DFT results

| formula | space group | case | measured | functional | remark | result |
|---|---|---|---|---|---|---|
| Bi2Si2O7 | C2/m | Ge substituting for Si, 1 in 6 | - | HSE06 hybrid DFT | - | calculated widest band gap in the vicinity of the Fermi level 3.427 eV; calculated E_gap (HOMO-LUMO) 3.427 eV |
| SrLaCuTe₃ (strontium lanthanum copper telluride) | P2₁/m | - | - | DFT (PBEsol) | - | V/N 32 Å³ per atom |
| TaW₃S₂Se₆ | Pm | neutral antisite selenium on the tungsten sublattice (site 2 of 3), 24-atom cell, from the pure elements | - | rev-vdW-DF2 | - | formation energy E_f 3.6 eV |
| intermetallic Ti₃MoCu₂ | P4/mmm | - | - | HSE06 hybrid DFT | - | V/N 15 Å³ per atom |
| Sc₃Pd₂Al₃Si (scandium palladium aluminum silicide) | P31m | neutral scandium vacancy, 54-atom cell | - | r2SCAN-L | - | density of states within about 0.4 eV of the Fermi energy 0.457 states/eV per atom |
| Mo4W5Ir3Pt3Al9 | P1 | - | - | r2SCAN meta-GGA | - | avg. distance from W to its 12 NNs 2.829 Å |
| Sc3AgIn2 | P4/mmm | - | - | r2SCAN meta-GGA | - | lattice parameter a 3.402 Å; lattice parameter c 11.19 Å; volumetric mass density 6.054 g/cm3; average nearest-neighbor distance 3.018 Å; shortest interatomic distance 2.942 Å |
| KCoCl₃ (potassium cobalt chloride) | P6₃/mmc | (101̄0) surface plane, 5.9 Å film | - | DFT (PBEsol) | - | surface energy 0.1 J/m2 |
| SrSO₃ (010) | P2₁/m | 7.9 Å film | - | DFT-LDA | doubtful: it includes the strain energy of another functional's geometry | surface energy 0.8 J/m2 |
| AgCuIn₂Te₄ (silver copper indium telluride) | I4̄2m | - | - | HSE06 hybrid DFT | - | directionally averaged hole effective mass (harmonic mean) 0.185 m₀ |
| TiCoSi (titanium cobalt silicide) | P31m | lutetium incorporated on the titanium sublattice, 1 in 9 | - | HSE06 hybrid DFT | - | density of states within about 0.4 eV of the Fermi energy 0.335 states/eV per atom |
| Y₂HfP₃ (yttrium hafnium phosphide) | P3̄m1 | neutral helium in an interstitial position, 24-atom cell, from the pure elements | - | OFR2 | doubtful: it includes the strain energy of another functional's geometry | formation energy E_f 2.2 eV |
| MgSn₂O₃ (magnesium tin oxide) | C2/m | - | - | DFT-LDA | - | formation energy per atom -2.0 eV atom⁻¹ |
| Heusler MnIr₂Ga | - | iron incorporated on the manganese sublattice, 1 in 8 | - | r2SCAN meta-GGA | - | substitution energy 0.3 eV |
| WMoS4 | - | neutral S-on-Mo antisite in a sheet, 24-atom cell, from the pure elements | - | PET-OMAD-S+D3(BJ) (machine-learned potential) | - | formation energy E_f 5.3 eV |
| intermetallic IrRuRh₃Pt₂ | Cm | - | - | r2SCAN meta-GGA | - | density of states within about 0.4 eV of the Fermi energy 1.235 states/eV per atom; VRH shear modulus G 161.7 GPa; Hill-averaged Young's modulus 411.3 GPa; Ru₂Rh₃Pt₂–Ir₂Rh₃Pt₂ mixing energy (C2/m endmembers as reference) -4.655 meV atom⁻¹; νH 0.272; speed of sound (longitudinal, polycrystalline) 5.575 km s⁻¹ |
| YbMn₂Ge₂ (ytterbium manganese germanide) | I4/mmm | (100) surface plane, 3.9 Å film | - | HSE06 hybrid DFT | doubtful | work function 4.0 eV |
| intermetallic Au₅Zn₂ | C2/c | - | - | DFT (PBEsol) | - | V/N 16 Å³ per atom |
| SrAu2AgAl2 | P-3m1 | - | - | r2SCAN+rVV10 | doubtful: it includes the strain energy of another functional's geometry | formation energy per atom -0.5 eV atom⁻¹ |
| intermetallic ScHfCu (100) | P4/nmm | 4.7 Å film | - | r2SCAN meta-GGA | - | surface energy 1.8 J/m2 |
| intermetallic Ta₈Pt | I4/mmm | neutral tantalum vacancy (14-fold site), 27-atom cell | - | rev-vdW-DF2 | - | density of states within about 0.4 eV of the Fermi energy 0.841 states/eV per atom |
| intermetallic AuBi (110) | Fm3̄m | 6.2 Å film | - | r2SCAN+SOC | doubtful | density of states within about 0.2 eV of the Fermi energy 0.438 states/eV per atom |
| C | P6/mmm | neutral H interstitial, 72-atom cell | - | HSE06 hybrid DFT | - | calculated E_gap (HOMO-LUMO) 0.000 eV; total magnetic moment per cell 1 μ_B; max. atomic spin moment ms 0.374 μ_B |
| K₂TeBr₄I₂ | I4/m | neutral potassium vacancy, 36-atom cell, from the pure elements | - | SevenNet-l3i5 (machine-learned potential) | - | formation energy E_f 3.4 eV |
| Fe₄Ge (iron germanide) | - | (110) slab, about 9 Å thick | - | HSE06 hybrid DFT | - | density of states within about 0.2 eV of the Fermi energy 0.370 states/eV per atom; spin polarisation of the electronic states near the Fermi level -20.36 %; max. atomic spin moment ms 3.146 μ_B |
| hexagonal CsVCl₃ (112̄0) | P6₃/mmc | 10.8 Å film | - | r2SCAN+rVV10 | not the ground state | net magnetization 0.6 μB/atom |
| GaAlNAs | Cm | tin incorporated on the gallium sublattice (next to 3 N), 1 in 9 | - | DFT-LDA | doubtful: it includes the strain energy of another functional's geometry | substitution energy 1.3 eV |
| intermetallic Hf₃Rh₂NiGa₃ | P31m | neutral rhodium vacancy, 27-atom cell | - | r2SCAN meta-GGA | - | average outward relaxation of the first-neighbor shell around the defect -0.040 Å; largest host-atom relaxation distance 0.081 Å |
| intermetallic MnFeGa₁₂ | Amm2 | neutral gallium vacancy (next to 1 Fe, 9 Ga and 1 Mn), 28-atom cell | - | OFR2 | doubtful: a label or description may not fit the structure that was computed | density of states within about 0.4 eV of the Fermi energy 0.371 states/eV per atom |
| MnSbSe₂Br | Pnma | - | - | HISS | not the ground state | calculated E_gap 2.1 eV |
| CoPtNiSi3 | R3m | neutral Pt vacancy, 24-atom cell | - | r2SCAN+rVV10 | - | density of states within about 0.4 eV of the Fermi energy 0.476 states/eV per atom |
| intermetallic Au₃Cu (101̄1) | P6₃/mmc | 10.1 Å film | bulk Au3Cu (ordered L1_2, Pm-3m): band gap = 0 eV (metallic, no gap) | HSE06 hybrid DFT | - | calculated E_gap 0.0 eV |